- pre-reaction complex in the gas-phase reaction of HfCl4 with Si(OCH3)(OSiH3)3 to give Hf(OSi(OSiH3)3)Cl3 and CH3Cl, singlet; second reactant: a molecular model of a methoxy group; surface modeled: silica: ωB97X-D3(BJ) r(C–Cl) for the bond made in the reaction 3.43 Å, MBO(C–Cl) for the bond formed during the reaction 0.00
- Cu (Fm-3m), C-Cl pair (interstitial C and Cl on Cu's site), 108-site supercell: r²SCAN pair separation r(C–Cl) for the most stable structure identified 3.38 Å